Calculated properties

Calculations on the (110) surface of Mg3Nb2O8 (C2/m) with r2SCAN yield a surface formation energy of 1.1 J/m2.
With r2SCAN+rVV10, we obtain for IrRhSe$_{3}$ (11$\bar{2}$3) (R3c, no. 161) (remark: may be polar) a surface formation energy of 1.3 J/m2.
Calculations on Al$_{7}$Sb$_{9}$ (331) (F$\bar{4}$3m, no. 216) with r2SCAN+rVV10 yield a surface formation energy of 0.6 J/m2.
Calculations on FLi$_{5}$Te$_{4}$ (100) (I$\bar{4}$, no. 82) with r2SCAN+rVV10 yield a surface formation energy of 0.2 J/m2.
With r2SCAN+rVV10, we obtain for Ge$_{2}$Na$_{5}$Se$_{5}$ (100) (P$\bar{1}$, no. 2) a surface formation energy of 0.4 J/m2.
Calculations on hexagonal H$_{3}$NdO$_{3}$ (11$\bar{2}$0) with r2SCAN+rVV10 yield a surface formation energy of 0.7 J/m2.
With r2SCAN+rVV10, we obtain for the (102) surface of BeIn6As4Se4 (P-42m) a surface formation energy of 0.6 J/m2.
With r2SCAN, we obtain for the (210) surface of Zn3BeAl8O16 (P-4m2) a surface formation energy of 1.9 J/m2.
Calculations on the (310) surface of Sr7LaPt2 (Cmmm) with r2SCAN yield a surface formation energy of 0.4 J/m2.
With r2SCAN, we obtain for the (001) surface of TcOsGa2AlGe (C2) (remark: may be polar) a surface formation energy of 1.9 J/m2.
With r2SCAN, we obtain for the (021) surface of TiO2-II (Pbcn) a surface formation energy of 1.1 J/m2. As measured, TiO2 (rutile, P42/mnm) has a mean surface energy of 2.2 J/m² (calorimetry).
With r2SCAN, we obtain for Cu$_{2}$HgSiTe$_{4}$ (101) (I$\bar{4}$, no. 82) (remark: may be polar) a surface formation energy of 0.4 J/m2.